Calculated properties

Within WC, Ag8CuSn2 (space group C2/m) (remark: doubtful: it includes the strain energy of another functional's geometry) is found to have a formation enthalpy of 0.01 eV per atom.
Within PBEsol, Ti2NbPd8 (space group C2/m) is found to have a formation enthalpy of -0.56 eV per atom.
Ga2TeS (space group P63mc) was studied in SCAN+rVV10 (remark: doubtful: it includes the strain energy of another functional's geometry), where its formation enthalpy equals -0.47 eV per atom.
Within r2SCAN+SOC, MnP-type RhSb (remark: doubtful: it includes the strain energy of another functional's geometry) is found to have a formation enthalpy of -0.51 eV per atom.
Within r2SCAN+rVV10, Co2Cu5 (space group I4/mmm) (remark: doubtful: it includes the strain energy of another functional's geometry) is found to have a formation enthalpy of 0.05 eV per atom.
Ba2CN2I2 (space group C2/m) was studied in PBEsol, where its formation enthalpy equals -1.36 eV per atom.
Within PET-OMat-S (machine-learned potential), BaIn4Ge2 (space group P42/mnm) is found to have a formation enthalpy of -0.20 eV per atom.
Within WC, YNbN2O (space group Pmc21) (remark: doubtful: it includes the strain energy of another functional's geometry) is found to have a formation enthalpy of -1.97 eV per atom.
Ca4Cd3CuO8 (space group I4/mmm) was studied in MACE-MPA-0 (machine-learned potential), where its formation enthalpy equals -1.85 eV per atom.
Within PBEsol, LiSrAs (space group Pnma) is found to have a formation enthalpy of -1.05 eV per atom.
IrRh2Pt (space group R-3m) was studied in r2SCAN+SOC (remark: doubtful: it includes the strain energy of another functional's geometry), where its formation enthalpy equals -0.03 eV per atom.
Within mBEEF, Hg2ZnSTe2 (space group I-4m2) (remark: doubtful: it includes the strain energy of another functional's geometry) is found to have a formation enthalpy of -0.29 eV per atom.
SrNiGe2 (space group R-3m) was studied in r2SCAN+rVV10, where its formation enthalpy equals -0.55 eV per atom.
CsTiTeSe (space group Cc) was studied in SevenNet-0 (machine-learned potential), where its formation enthalpy equals -1.14 eV per atom.
Within PBEsol, Ni7PdSe8 (space group P-3m1) is found to have a formation enthalpy of -0.29 eV per atom.
beta-strontium orthosilicate was studied in MS0 (remark: doubtful: it includes the strain energy of another functional's geometry), where its formation enthalpy equals -3.21 eV per atom. When it is measured, the formation enthalpy is -2329 kJ/mol, or -3.448 eV/atom (monoclinic).